We ran DFT (r2SCAN) on Mg16Pt9 [F-43m] and found that its E_f is -0.7 eV per atom. When the (0001) surface plane of Ta₄Al₂C₃ [P3̄m1] (slab: large) is calculated with BEEF-vdW, on RPBE's structures, the H adsorption energy (BEEF-vdW) is -0.74 eV, the N adsorption energy (BEEF-vdW) is -2.29 eV and the E_ads(H) − E_ads(N) (BEEF-vdW) is 1.54 eV. When LaY3Hf2Ta2N10 [P1] is calculated with HSEsol, the net magnetic moment μ is 0.0 μ_B/atom. We ran DFT (r2SCAN) on GdMg₁₁FeSi₁₁O₃₆ [P1] and found that its compression modulus is 92 GPa.